Computed values

| Compound | Space group | System | Theory | Remark | Result |
|---|---|---|---|---|---|
| Ti₂PdNiZn₂In₂ | P4̄m2 | - | DFT (r2SCAN) | - | formation energy -0.30 eV/atom |
| Sc2TiB6 | P6/mmm | - | DFT (LDA) | - | cell volume per atom 9.1 Å³ per atom |
| V₅Cu | Cmmm | - | DFT (r2SCAN) | - | ρ_calc 6.774 g/cc; mean distance to the closest neighbouring atom 2.539 Å; lattice parameter along the a axis 4.182 Å; b-axis lattice constant 9.061 Å; cell parameter along the c axis 4.118 Å; average distance from the Cu site to its 8 nearest neighbors 2.579 Å |
| L12 MnNi3 | Pm-3m | - | HSE12s | without LO-TO splitting | highest phonon wavenumber at q = 0 (without LO–TO splitting) 282 cm^-1 |
| CsY₂TlS₄ | P6̄m2 | - | MACE-MPA-0 (machine-learned potential) | - | bulk modulus K 41 GPa |
| Al3B3As4Sb2 | P3m1 | +1.5% biaxial strain in the (0001) plane | SevenNet-l3i5+D3(BJ) (machine-learned potential) | - | energy difference ΔE with respect to the unstrained lattice 3.123 meV/atom; mean in-plane stress σ∥ (positive = tensile) 1.727 GPa |
| TaNbSb₂ | Pmm2 | - | PET-MAD-S 1.6 (machine-learned potential) | - | cell volume per atom 21.4 Å³ per atom |
| K3RbSr4Bi4 | I4mm | - | MACE-MPA-0 (machine-learned potential) | - | cell volume per atom 45.3 Å³ per atom |
| Zr4Pt3NiGe4 | R3m | - | DFT (PBEsol) | - | computed E_gap 0.89 eV |
| ScCu₂GaO₄ | P3̄m1 | (0001) plane strained biaxially by +1.5% | TASK | - | computed E_gap 1.88 eV |
| Sn₂Ge₄SiC | Fmm2 | +2.4% strain applied along the [001] axis | hybrid DFT (HSE06) | without LO-TO splitting | highest phonon wavenumber at q = 0 (without LO–TO splitting) 566 cm^-1 |
| Mg₃Pd₂CuGa₃ | P6̄2m | - | DFT (r2SCAN) | - | density of states within about 0.2 eV of the Fermi energy 0.338 states/eV per atom |
| Li₂LaBiTe₄ | P2/m | - | TPSSh | - | computed E_gap 1.62 eV |
| LiTiRhPb | F4̄3m | at a pressure of 10 GPa | hybrid DFT (HSE06) | - | cell volume per atom 14.8 Å³ per atom |
| TaIr | P4/mmm | - | DFT (PBEsol) | - | formation energy -0.60 eV/atom |
| Ba₂CuAg₃O₄ | C2/m | - | DFT (r2SCAN) | - | CBM effective mass 1.13 m_e |
| YbWO₄ | Cmmm | - | PET-OMat-S (machine-learned potential) | - | bulk modulus K 185 GPa |
| Ta5Nb3 | P4/mmm | - | PET-OMAD-S (machine-learned potential) | - | formation energy 0.00 eV/atom |
| K₃Al₂GaSb₃H₃ | Cm | - | MACE-MPA-0+D3(BJ) (machine-learned potential) | - | G_VRH 14.34 GPa; VRH Young's modulus 36.51 GPa; max. Γ phonon freq. (computed cell) 1531 cm^-1; ΔH_mix relative to KAlSbH (R3m) and KGaSbH (R3m) 2.350 meV/atom; ν (Hill average) 0.273; longitudinal sound speed in the polycrystalline material 3.684 km/s |
| CaTiPt2Sn | I-4m2 | - | hybrid DFT (HSE06) | without LO-TO splitting | highest phonon wavenumber at q = 0 (without LO–TO splitting) 240 cm^-1 |
| CsRb₂InBr₄ | P2/m | uniaxial strain ∥ [010]: +3.6%, transverse dimensions constant | DFT (r2SCAN) | - | mean distance to the closest neighbouring atom 3.440 Å; min. Rb–1NN distance 3.402 Å; maximum distance from Rb to its first-shell neighbors 3.585 Å |
| NbVO₅ | P4/nmm | at a pressure of 9 GPa | DFT (r2SCAN) | - | cell volume per atom 12.4 Å³ per atom |
| Cd₂MgZn₃S₂Se₄ | P1 | - | PET-MAD-S 1.6+D3(BJ) (machine-learned potential) | - | shear sound speed (polycrystalline) 2.163 km/s; Debye temperature from elastic constants 251.7 K |
| TiPt₄Al | Cmmm | (001) plane strained biaxially by +2% | hybrid DFT (HSE06) | without LO-TO splitting | highest phonon wavenumber at q = 0 (without LO–TO splitting) 371 cm^-1 |
| BaAu₂Ga₂ | I4/mmm | +0.75% strain applied along the [001] axis | hybrid DFT (HSE06) | without LO-TO splitting | highest phonon wavenumber at q = 0 (without LO–TO splitting) 161 cm^-1 |
| LiNbOsGe | F4̄3m | - | MACE-MPA-0+D3(BJ) (machine-learned potential) | - | lowest Γ-point phonon frequency excluding acoustic modes (imaginary reported as negative) 182.0 cm^-1 |
| Mg₂Y₃Al | P3̄m1 | - | DFT (PBEsol) | - | formation energy -0.23 eV/atom |
| TiCoAl₂ | P4/mmm | - | HSEsol | - | density of states within about 0.2 eV of the Fermi energy 0.471 states/eV per atom; average Fermi velocity 4.569 10⁵ m/s |
| BaMg₂P₂ | P3̄m1 | - | DD-RSH-CAM | - | computed E_gap 1.85 eV |
| MoCo | P4/mmm | (001) plane strained biaxially by -1% | DFT (LDA) | without LO-TO splitting | highest phonon wavenumber at q = 0 (without LO–TO splitting) 246 cm^-1 |
| Cu₂HgSnSe₃Te | Cm | - | PET-OMAD-S (machine-learned potential) | - | cell volume per atom 25.4 Å³ per atom |
| ScCuAg | I4mm | - | rev-vdW-DF2 | - | formation energy -0.28 eV/atom |